Simulation summary

cubic nickel monoaluminide [Pm-3m, cubic], freestanding 1.07-nm-diameter nanowire oriented along the [111] direction, 38 atoms per unit cell, composition Al19Ni19
functional: r²SCAN
mean relative bond-length change Δd/d0 on relaxing the ideal bulk-truncated structure: -1.2 %
maximum wire width measured from nucleus to nucleus: 9.2 angstrom

dissociation of PtCl3 into PtCl2 and Cl in the gas phase
functional: B2GP-PLYP-D3(BJ)//ωB97X-D3(BJ)
remark: not checked against measurements
BDE(0 K): 1.91 eV

interstitial N at the Σ5 (310)[001] symmetric tilt grain boundary in CsCl-type RuAl, most stable site, one solute atom per 0.84 nm²
functional: r²SCAN
nearest Al neighbour distance from the N solute: 1.80 angstrom
nearest Ru neighbour distance from the N solute: 2.11 angstrom
Bader charge of the N solute: -2.10 e
Voronoi atomic volume of segregated N: 9.7 Å^3

unpassivated germanium (100) in the p(2×2) tilted-dimer structure, N atom (bonded to 2 C and Si, and to Ge of the surface) of intact adsorbed SiMe3(NMe2), coverage 0.78 × 10¹⁴ cm⁻²
functional: HSE06 ΔSCF on r2SCAN+rVV10 geometries
remark: not checked against measurements
N 1s binding energy shift vs. N bound to 2 C and Si in gas-phase DMATMS: 0.87 eV

bulk CoCl2 [R-3m], etch reaction CoCl2(s) + PEt3(g) → CoCl2(PEt3)(g)
functional: HSE06-D3(BJ)//r2SCAN+rVV10
remark: only r2SCAN+rVV10 has a lab check's verdict; another spin state is close in energy
overall reaction energy, normalised to the number of atoms removed: 0.78 eV

Si(100)-(2×1), with one H on each dimer atom, band of the antisymmetric deformation of CH3 bonded to C (mixed with the scissor of CH2 bonded to C and N; antisymmetric deformation of CH3 bonded to N; 7 modes per cell) at the reacting site after the step Si-H* + Hf(NEtMe)4 → Si-Hf(NEtMe)3* + HNEtMe, 1.2 nm² cell
functional: GGA-PBEsol
remark: not checked against measurements; the product may have lower forms
IR intensity per cell from the dynamic dipole normal to the surface: 3.1 km/mol

orthorhombic BaNi2Si2 [Cmcm, orthorhombic], r²SCAN geometry, b < a < c setting
functional: LAK
Sharvin conductance per unit area through the (111) plane: 0.302 ×10¹⁵ S/m²

gas-phase reaction Rh(EtCp)(cod) → Rh(CH3)(cod) + cyclo[C(CH2)CHCHCHCH], cod: 1,5-cyclooctadiene
functional: r2SCAN+rVV10//PBE0-D3(BJ)
remark: the same calculation in ωB97M-V missed its lab check on main-group barriers; the saddle lies below the separated products; a bond opens before this saddle, over an unknown barrier
activation enthalpy of an individual reaction step at 298 K: 262.6 kJ mol⁻¹

Si dangling bond (backed by two Si and one O) with added H near the interface of HfO2/SiO2 on Si(001), 0.6 Å inside the Si from interface 1, where its top (001) surface meets SiO2
functional: HSE
remark: one site in one model; a lower structure may be missing; this method missed its lab check
E_bind of H (isolated-atom reference, positive = stable against loss of the atom), same charge 0 with and without the atom: 3.52 eV
binding energy Eb with respect to a free H atom (EF at the Si VBM, Eb > 0 if bound): 3.12 eV
H detachment energy to a free atom (electron chemical potential at Si midgap, positive if bound): 3.52 eV
Eb vs. free H atom (EF = EC of Si, positive if bound): 3.52 eV

H adatom overlayer on Si-terminated WSi2(112) (tetragonal phase), in-plane cell area 1.24 nm²
functional: optB88-vdW//rev-vdW-DF2
remark: not checked against measurements; the surface itself rearranges
E_form per adsorbate (mean, 19.3 nm⁻², H2(g) reference): -0.12 eV

orthorhombic scandium digermanide [Cmcm, orthorhombic]
functional: r²SCAN
remark: not checked against measurements
Sharvin conductance per unit area through the (111) plane: 0.625 ×10¹⁵ S/m²
⟨G/A⟩ in the ballistic limit, averaged over all plane normals: 0.584 ×10¹⁵ S/m²

polar orthorhombic ZrO2 with Ti substituting for 6.25% of the cations, (111) film, εxx = εyy = +1%, single SQS cell (Zr30Ti2O64)
functional: r2SCAN+rVV10
average effective coordination number of Ti: 5.4
average bond length of Ti: 1.986 angstrom
average effective coordination number of Zr: 6.6
average bond length of Zr: 2.146 angstrom
average effective coordination number of O: 3.3
average bond length of O: 2.133 angstrom

3C-carborundum, gallium atom occupying a silicon lattice site, charge state -1, free-carrier scattering neglected, defect concentration 1 × 10²⁰ cm⁻³
functional: HSE06 (partly with r2SCAN force constants) + T-matrix and Boltzmann transport
remark: the same calculation in r2SCAN missed its lab check on dopants that give free carriers; the defect's scattering is probably a little low
average inverse phonon lifetime due to defects at 2 THz: 0.20 ns⁻¹
average inverse phonon lifetime due to defects at 3 THz: 1.6 ns⁻¹
average inverse phonon lifetime due to defects at 4 THz: 9.9 ns⁻¹
average inverse phonon lifetime due to defects at 6 THz: 300 ns⁻¹
average inverse phonon lifetime due to defects at 8 THz: 87 ns⁻¹
average inverse phonon lifetime due to defects at 12 THz: 64 ns⁻¹

the Σ29 (423)[11-2] symmetric tilt grain boundary in fcc Ag
functional: GGA-PBEsol
remark: not checked against measurements
work of separation: 1.65 J m-2

B-tantalum(V) oxide, interstitial phosphorus, growth conditions chosen to minimise the dopant's formation energy, P chemical potential -0.21 eV referenced to the element
functional: r2SCAN with HSE06 band edges
remark: a lower state may be missing; not checked against measurements
defect formation energy ΔHD,q (q = +3, EF = EV): -7.49 eV
defect formation energy ΔHD,q (q = +1, EF = EV): 1.00 eV
defect formation energy ΔHD,q (q = 0, EF = EV): 4.90 eV
defect formation energy ΔHD,q (q = -1, EF = EV): 8.27 eV
defect formation energy ΔHD,q (q = -3, EF = EV): 17.35 eV

gas-phase formation of GaH(CH3)2 and BH2CH3 from Ga(CH3)3 and BH3 via ligand exchange
functional: ωB97X-D3(BJ)
entropy of reaction at 298 K and 1 bar: 20.3 J/(mol K)
zero-point vibrational energy contribution to the heat of reaction: 1.9 kJ mol⁻¹

amorphous mixed oxide of indium, gallium and zinc in the atomic proportions 3:1:1, O atom (bonded to 4 In; 3.96 Å from the defect) at interstitial H (charge -1; as H on metal; nearest metals In at 1.9 Å, In at 2.1 Å, In at 2.9 Å, In at 3.2 Å and In at 3.7 Å)
functional: HSE06 on r2SCAN geometries
remark: such values missed their lab check; a learned potential made the glass; usually not the lowest form at this charge; includes a lasting rearrangement of the glass
¹⁷O C_Q: 3.19 MHz

amorphous Al2SiO5, reaction Al-O + H2O → Al-OH + H-O of one molecule with one Al-O bond, at one 1.81 Å bond picked as typical, with the attacked Al bonded to 4 O, and the leaving O to 3 Al at angles of 110° and 115° to the bond, before the molecule comes
functional: r2SCAN+rVV10
remark: a learned potential made the glass
Bader charge on the attacked Al atom: 2.49 e
Bader charge on the leaving O atom: -1.66 e

a-TiO2 with an OH site density of 4.1 sites/nm², reaction O-H* + Ru(tmm)(CO)3 → O-Ru(CO)3(tmm·H)* (Ru(tmm)(CO)3 = tricarbonyl(trimethylenemethane)ruthenium) at a full inhibitor layer of pyridine (bound by pyridine + H* → C5H6N*; 1.4 per nm²), less one molecule per cell,, cell footprint 1.46 nm², gas pressure set to 10 Pa
functional: transition-state theory on rev-vdW-DF2//r2SCAN+rVV10
remark: not checked against measurements; one patch of a glass that a learned potential made; the product can fall back, so it assumes a further step that takes 1 s; with estimated vibrations
log₁₀ of the net reaction rate per surface site (s⁻¹) at 150 °C, side reactions ignored: -6.1
log₁₀ of the net reaction rate per surface site (s⁻¹) at 250 °C, side reactions ignored: -7.5
log₁₀ of the net reaction rate per surface site (s⁻¹) at 350 °C, side reactions ignored: -8.5

brookite TiO2 with 2 Al for Ti and 2 F for O in 8 formula units, most stable of the configurations tested, unstressed
functional: LDA
remark: the same calculation in r2SCAN+rVV10 missed its lab check; these methods wrongly put other TiO2 phases below rutile; the brookite cell's phonons weren't tested
E_rel (rutile reference): -8.9 meV per formula unit

amorphous In-Ga-Zn oxide (In:Ga:Zn = 3:1:2), O atom (bonded to 4 In; 2.83 Å from the defect) at interstitial H (charge -1; as H on metal; nearest metals In at 1.8 Å, In at 2.0 Å, In at 2.8 Å, In at 3.0 Å and In at 3.4 Å)
functional: HSE06 on r2SCAN geometries
remark: such values missed their lab check; a learned potential made the glass; usually not the lowest form at this charge; includes a lasting rearrangement of the glass; the sign means little, as η is near 1
¹⁷O C_Q: 2.71 MHz

ionizing electron–La(SH)3 collision in the gas phase that yields the La(SH)2 cation, a neutral SH fragment and 2 free electrons
functional: r2SCAN-D4//ωB97X-D3(BJ)
remark: not checked against measurements
thermochemical reaction threshold ΔE(0 K): 9.59 eV

gas-phase reaction Al(CH2SiMe3)Cl2 → AlCl2 + CH2SiMe3
functional: ωB97M(2)//PBE0-D3(BJ)
remark: not checked against measurements
bond dissociation enthalpy, ΔH_298: 362.1 kJ mol⁻¹

the reaction CH3C(C)CHC(CH3)CH2O* → CH3C(C)CHC(CH3)CHO* + H* on Ru(0001)
functional: harmonic transition-state theory on RPBE//rev-vdW-DF2
200 °C forward rate constant, log10(k/s⁻¹): 7.5
300 °C forward rate constant, log10(k/s⁻¹): 8.6
400 °C forward rate constant, log10(k/s⁻¹): 9.3
log10 of the reverse rate coefficient in s⁻¹ per surface site at 300 °C, for unit coverages of the reacting species: 4.4